compound & case & functional & remark & ⁷¹Ga quadrupole coupling C_Q (eQV_zz/h) [MHz] \\
\hline
amorphous In-Ga-Zn-O (In:Ga:Zn = 3:2:1) & Ga atom (bonded to 4 O at 1.79 to 1.86 Å), defect-free, quenched sample 4 & HSE06 on r2SCAN geometries & such values missed their lab check; a learned potential made the glass & 11.6 \\